GGA-PBEsol predicts that MnTi16C8As7 (P-6m2, No. 187) has a net magnetic moment μ of 0.00 μ_B/atom.
r2SCAN meta-GGA predicts that Al2Sr3As4 (C2/c, No. 15) has a net magnetic moment μ of 0.00 μ_B/atom.
r2SCAN meta-GGA gives BaCs4I6 (R-3c, No. 167) a net magnetic moment μ of 0.00 μ_B/atom.
HSE06 hybrid DFT predicts that Cu2MgSiS4 (Pmn21) has a net magnetic moment μ of 0.00 μ_B/atom.
r2SCAN meta-GGA predicts that Gd15LuBi16O48 (R3) (remark: the magnetic order is undecided) has a net magnetic moment μ of 0.09 μ_B/atom.
r2SCAN+rVV10 predicts that Sc2Cu2Sr3O5S2 (I4/mmm, No. 139) has a net magnetic moment μ of 0.00 μ_B/atom.
r2SCAN meta-GGA gives Pt3Ta (P21/m, No. 11) a net magnetic moment μ of 0.00 μ_B/atom.
r2SCAN+rVV10 predicts that IrSn7Ag16Te16Se8 (Pm, No. 6) has a net magnetic moment μ of 0.00 μ_B/atom.